Calculated properties

aqueous [La(C2H3O2)(OH)(H2O)7]⁺, capped square antiprismatic, singlet, ligand bound by 1 carboxyl O; ligand, in any protonation state: acetate; B3LYP-D4/C-PCM with no outer waters; internuclear distance between the most positively charged H and the O bonded to it 0.970 angstrom; zero-point energy correction 599.8 kJ/mol; La coordination number 9